| Crystal | Symmetry | Case | Theory | Remark | Result |
|---|---|---|---|---|---|
| ordered Cd$_{0.5}$Zn$_{0.5}$S | Ima2 | -1.5% biaxial strain parallel to (100) | DFT-PBE | - | reciprocal of the direction-averaged inverse hole effective mass 0.374 mₑ; ΔE vs. the undeformed cell 3.760 meV per atom; mean biaxial stress (tension positive) -1.577 GPa |
| Bi$_{3}$InS$_{3}$Se$_{3}$ | R3m | +2% biaxial strain parallel to (001) | PBE+D3(BJ) | - | reciprocal of the direction-averaged inverse hole effective mass 0.672 mₑ; ΔE vs. the undeformed cell 5.683 meV per atom; mean biaxial stress (tension positive) 1.745 GPa |
| ZrSn$_{3}$S$_{8}$ | R-3m | -3% strain along the [0001] axis, no transverse cell relaxation | RPBE | - | reciprocal of the direction-averaged inverse hole effective mass 0.447 mₑ; ΔE vs. the undeformed cell 5.492 meV per atom; σ (uniaxial, tension positive) -2.352 GPa |
| BaCuOF | P4/nmm | - | revPBE | doubtful | reciprocal of the direction-averaged inverse hole effective mass 2.813 mₑ |
| cubic SrTiO$_{3}$ | Pm-3m | - | TPSS | doubtful | reciprocal of the direction-averaged inverse hole effective mass 1.134 mₑ |
| β-Si$_{3}$N$_{4}$ | - | - | PBE+D3 | - | reciprocal of the direction-averaged inverse hole effective mass 1.003 mₑ |
| SnWS$_{5}$ | C2 | [010], [100] shear strain component = +1.5% | DFT-PBE | doubtful: the cells may differ in a second way, such as a distortion that only some of them made, so their differences needn't come from the stated change | reciprocal of the direction-averaged inverse hole effective mass 0.950 mₑ |
| PbTi2SiO8 | P3m1 | at 1 GPa | DFT (LDA) | doubtful | reciprocal of the direction-averaged inverse hole effective mass 1.899 mₑ |